Computed values

## Ba4O3 (space group R-3m)
rev-vdW-DF2 results
formation energy: -2.30 eV/atom